Calculated properties

[MACE-MPA-0 (machine-learned potential)] ZrBi12O20 in I23, no. 197: heat of formation = -1.55 eV atom⁻¹
[DFT-PBEsol] CuAu2Ge4 in R-3m, no. 166: heat of formation = 0.04 eV atom⁻¹
[r²SCAN-L] Co2SbO6 in P-31m, no. 162 (remark: doubtful: it includes the strain energy of another functional's geometry): heat of formation = -1.29 eV atom⁻¹
[r²SCAN-L] SnCd2PbSe4 in C2, no. 5 (remark: doubtful: it includes the strain energy of another functional's geometry): heat of formation = -0.57 eV atom⁻¹
[rev-vdW-DF2] Sn2S3Se in C2/m: heat of formation = -0.46 eV atom⁻¹
[RPA@r²SCAN] BiSnAu in P3m1, no. 156 (remark: doubtful: it includes the strain energy of another functional's geometry): heat of formation = 0.00 eV atom⁻¹
[optB88-vdW] ZrTi4Te10 in P-3m1, no. 164 (remark: doubtful: it includes the strain energy of another functional's geometry): heat of formation = -0.75 eV atom⁻¹
[PBEsol+D3(BJ)] SrPbCl6 in R-3 (remark: doubtful: it includes the strain energy of another functional's geometry): heat of formation = -1.43 eV atom⁻¹